The etch step (*O)3SiCl + Cl2(g) → (*O)2SiCl2 + *OCl (Cl2 breaking the Si-O back bond) on amorphous SiO2 with 4.1 OH per nm² (at the Si that starts bonded to O at 1.61, O at 1.63, O at 1.64 and Cl at 2.01 Å, whose 1.64 Å bond breaks, 1.45 nm² cell) was studied in HSE06-D3(BJ)//r2SCAN+rVV10 with a CCSD(T) cluster correction (remark: not checked against measurements; one patch of a glass that a learned potential made; one site of one small amorphous model; the surface is metastable, as it has a lower form), where its adsorption energy before reaction (negative if bound) equals -0.48 eV and its reaction energy (from the separated reactants to the product) equals 0.41 eV.
The reaction N-H* + InMe3 → N-InMe2* + CH4 (first ligand exchange) on Si(100)-(2×1), NH$_2$ + H on every dimer, non-alternating (all NH$_2$ on the same side of the dimer row) (1.18 nm² slab cell) was studied in ωB97M-V//r2SCAN+rVV10 (remark: not checked against measurements), where its adsorption energy before reaction (negative if bound) equals -1.00 eV, its reaction energy (from the separated reactants to the separated products) equals -1.41 eV, its reaction energy (from the separated reactants to the adsorbed products, before desorption) equals -1.59 eV and its desorption energy of the gaseous product equals 0.18 eV.
Within rev-vdW-DF2//r2SCAN+rVV10, the reaction OH* + EtSH → SEt* + H2O (surface group's replacement) on hydroxylated β-Ga2O3(010), with 5.8 terminal OH and 5.8 bridging OH per nm² (1.37 nm² cell) (remark: not checked against measurements) is found to have an adsorption energy before reaction (negative if bound) of -0.69 eV, a reaction energy (from the separated reactants to the separated products) of -0.22 eV, a reaction energy (from the separated reactants to the separated products, at the best site found) of -0.30 eV, a reaction energy (from the separated reactants to the adsorbed products, before desorption) of -0.67 eV and a desorption energy of the gaseous product of 0.45 eV.
Within HSE06-D3(BJ)//r2SCAN+rVV10, the ligand transfer F* + AlCl(CH3)2 → Cl* + AlF(CH3)2, which hands Cl to a top Al atom (originally bonded to 6 F) on 6-coordinate surface site on α-AlF$_3$(01$\bar{1}$2) (lateral cell area of 1.92 nm²) (remark: not checked against measurements) is found to have an adsorption energy before reaction (negative if bound) of -2.25 eV, a reaction energy (from the separated reactants to the separated products) of 0.10 eV, a reaction energy (from the separated reactants to the adsorbed products, before desorption) of -2.61 eV and a desorption energy of the gaseous product of 2.71 eV.
The ligand transfer F* + Sn(acac)2 → acac* + SnF(acac), which hands acac to a top Si atom (originally bonded to 3 N and 1 F) on Si$_3$N$_4$(0001) (beta phase) with surface concentrations of 6.0 × 10¹⁴ F/cm² and 6.0 × 10¹⁴ NH/cm² (lateral cell area of 1.50 nm²) was studied in rev-vdW-DF2//r2SCAN+rVV10 (remark: not checked against measurements), where its adsorption energy before reaction (negative if bound) equals -0.60 eV, its reaction energy (from the separated reactants to the adsorbed products, before desorption) equals -0.13 eV and its reaction energy (from the separated reactants to the separated products, in the surface's lowest form found) equals 0.35 eV.
Within r2SCAN+rVV10, the etch step (*Si)Ge(OH)3 + H2O(g) → *SiH + Ge(OH)4(g) (H2O breaking the last Ge-Si back bond; once the site has reacted with 2 H2O) on (100)-oriented Si$_{0.5}$Ge$_{0.5}$ with a 2×1 surface whose dimer atoms each carry one H (Ge site with initial Ge-O bond lengths of 1.78, 1.79 and 1.80 Å and Ge-Si of 2.39 Å, cleavage of the 2.39 Å bond, 1.22 nm² surface cell) (remark: not checked against measurements; one random arrangement of the alloy) is found to have an adsorption energy before reaction (negative if bound) of -0.49 eV.
The reaction NH3(g) + CH3* → NH2* + CH4(g) (exchange with a surface group; the molecule's H atom bonds to the surface group's C atom, and the rest of the molecule stays on the surface) at a surface Ga atom on H-passivated In$_{0.25}$Ga$_{0.75}$N(0001), except at the reaction site (three-quarters of the surface atoms H-terminated, an adjacent Ga among them, A = 1.11 nm² per cell) was studied in r2SCAN+rVV10 (remark: not checked against measurements; one random arrangement of the alloy), where its adsorption energy before reaction (negative if bound) equals -1.77 eV, its reaction energy (from the separated reactants to the separated products) equals -0.42 eV, its reaction energy (from the separated reactants to the adsorbed products, before desorption) equals -0.71 eV and its desorption energy of the gaseous product equals 0.30 eV.
The reaction Ga(CH3)3(g) → Ga(CH3)2* + CH3* (dissociative adsorption; Ga(CH3)2 goes to the N atom and CH3 to the Ga atom) at two bonded surface atoms (bare Ga and bare N) on clean (10$\bar{1}$0)-oriented GaN with a lone indium atom in the closest of the like top-layer sites not bonded to the reaction site (1.32 nm² slab cell) was studied in RPBE//r2SCAN+rVV10 (remark: not checked against measurements), where its adsorption energy before reaction (negative if bound) equals -0.22 eV and its reaction energy (from the separated reactants to the product) equals -1.11 eV.
The reaction SiH3CH3(g) → SiH2CH3* + H* (dissociative adsorption; SiH2CH3 goes to the P atom and H to the Si atom) at the two atoms of one dimer (bare Si and bare P) on bare Si(001)-2×1 surface (2.36 nm² slab cell) was studied in HSE06-D3(BJ)//r2SCAN+rVV10 (remark: not checked against measurements; its electronic state is in doubt), where its adsorption energy before reaction (negative if bound) equals -0.32 eV and its reaction energy (from the separated reactants to the product) equals -1.81 eV.
The etch step *Ru + *OH + HBr(g) → *Ru-Br + H2O(g) (HBr turning OH into H2O; once the site has reacted with 1 HBr) on Ru(0001), with a quarter layer of O in hcp hollows (2×2) (lateral cell area of 1.01 nm²) was studied in r2SCAN+rVV10 (remark: not checked against measurements; the reference surface relaxed to a lower form), where its adsorption energy before reaction (negative if bound) equals -0.34 eV, its reaction energy (from the separated reactants to the separated products, at the best site found) equals -1.66 eV and its reaction energy (from the separated reactants to the adsorbed products, before desorption) equals -1.77 eV.
The etch step Cl2(g) → Cl (on 1 Al and 1 N) + Cl (on 1 Al) (Cl2 breaking its Cl-Cl bond) on bare AlN(10-10) (0.93 nm² cell) was studied in RPBE//r2SCAN+rVV10 (remark: not checked against measurements), where its adsorption energy before reaction (negative if bound) equals -0.78 eV and its reaction energy (from the separated reactants to the product) equals -2.27 eV.
Within ωB97M-V//r2SCAN+rVV10, the etch step HBr(g) → Br (on 2 La) + H (on 1 O) (HBr splitting its H-Br bond, starting over La and O) on bare hexagonal La2O3(0001) (1.20 nm² cell) (remark: not checked against measurements) is found to have an adsorption energy before reaction (negative if bound) of -0.30 eV and a reaction energy (from the separated reactants to the product) of -2.13 eV.
Within r2SCAN+rVV10, the reaction H2O(g) → OH* + H* (dissociative adsorption) at neighbouring atoms of two dimers in one row (bare Ge and bare Ge) on bare Ge(001)-2×1 surface (2.56 nm² slab cell) (remark: not checked against measurements) is found to have an adsorption energy before reaction (negative if bound) of -0.65 eV and a reaction energy (from the separated reactants to the product) of -1.07 eV.
Within HSE06-D3(BJ)//r2SCAN+rVV10, the reaction O-H* + Ti(OiPr)4 → O-Ti(OiPr)3* + iPrOH (first ligand exchange) on amorphous HfO$_2$ with 6.7 OH groups per square nanometer (1.19 nm² slab cell) (remark: not checked against measurements; one patch of a glass that a learned potential made) is found to have an adsorption energy before reaction (negative if bound) of -2.72 eV, a reaction energy (from the separated reactants to the separated products) of -1.27 eV, a reaction energy (from the separated reactants to the separated products, at the best site found) of -1.84 eV, a reaction energy (from the separated reactants to the adsorbed products, before desorption) of -2.47 eV and a desorption energy of the gaseous product of 1.20 eV.
Within rev-vdW-DF2//r2SCAN+rVV10, the reaction N2H4 → NH2* + NH2* (dissociative adsorption) on Rh(111) surface, no adsorbates or surface termination groups (0.99 nm² slab cell) (remark: not checked against measurements; its electronic state is in doubt; r2SCAN+rVV10's magnetism here may be an artefact) is found to have an adsorption energy before reaction (negative if bound) of -1.55 eV and a reaction energy (from the separated reactants to the product) of -2.81 eV.
The reaction O-H* + HfBr4 → O-HfBr3* + HBr (first ligand exchange) on α-phase Al$_2$O$_3$(0001) surface after hydroxylation, with an areal density of bridging OH of 15.3 nm⁻² (1.37 nm² slab cell) was studied in ωB97M-V//r2SCAN+rVV10 (remark: not checked against measurements), where its adsorption energy before reaction (negative if bound) equals -2.96 eV, its reaction energy (from the separated reactants to the separated products) equals -1.82 eV, its reaction energy (from the separated reactants to the separated products, at the best site found) equals -2.15 eV, its reaction energy (from the separated reactants to the adsorbed products, before desorption) equals -2.22 eV and its desorption energy of the gaseous product equals 0.40 eV.
Within r2SCAN+rVV10, the reaction O-Ti(OiPr)3* + O3 → O-Ti(OiPr)2(OCMe2-OOOH)* (oxidant's insertion; following O-H* + Ti(OiPr)4 → O-Ti(OiPr)3* + iPrOH; the grafted Ti is bonded to one O and one OH of the surface) on anatase TiO$_2$(001) surface hydroxylated with 4.7 singly coordinated (terminal) OH per nm² (1.28 nm² slab cell) (remark: not checked against measurements) is found to have an adsorption energy before reaction (negative if bound) of -0.45 eV and a reaction energy (from the separated reactants to the product) of -2.66 eV.
The etch step CHF3(g) → CHF2 (on 1 Cu) + F (on 3 Cu) (CHF3 breaking its C-F bond) on Cu(111) at zero adsorbate coverage (lateral cell area of 0.88 nm²) was studied in r2SCAN+rVV10 (remark: not checked against measurements), where its adsorption energy before reaction (negative if bound) equals -0.22 eV and its reaction energy (from the separated reactants to the product) equals 0.05 eV.
Within r2SCAN+rVV10, the etch step CHF3(g) → CHF2 (on 1 O) + F (on 2 In) (CHF3 breaking its C-F bond) on bare bixbyite In2O3(111) (1.78 nm² cell) (remark: not checked against measurements) is found to have an adsorption energy before reaction (negative if bound) of -0.63 eV and a reaction energy (from the separated reactants to the product) of -2.26 eV.
The ligand transfer F* + BCl3 → Cl* + BFCl2, which hands Cl to a top Mg atom (originally bonded to 5 F) on MgF$_2$(110) (lateral cell area of 1.58 nm²) was studied in HSE06-D3(BJ)//r2SCAN+rVV10 (remark: not checked against measurements), where its adsorption energy before reaction (negative if bound) equals -0.88 eV.
Within HSE06-D3(BJ)//r2SCAN+rVV10, the etch step CH3F(g) → CH3 (on 1 O) + F (on 2 Zn) (CH3F breaking its C-F bond) on pristine wurtzite ZnO(10$\bar{1}$0) (periodic slab with a lateral area of 1.34 nm²) (remark: not checked against measurements) is found to have an adsorption energy before reaction (negative if bound) of -0.52 eV and a reaction energy (from the separated reactants to the product) of -1.45 eV.
The ligand transfer F* + SiHCl(CH3)2 → Cl* + SiHF(CH3)2, which hands Cl to a top Zr atom (originally bonded to 5 F and 3 O) on fluorinated ($\bar{1}$11) facet of m-ZrO$_2$ carrying 18.0 F per square nanometre (lateral cell area of 1.33 nm²) was studied in ωB97M-V//r2SCAN+rVV10 (remark: not checked against measurements; the starting site has a lower form; the surface is metastable, as it has a lower form), where its adsorption energy before reaction (negative if bound) equals -0.69 eV and its reaction energy (from the separated reactants to the adsorbed products, before desorption) equals 0.34 eV.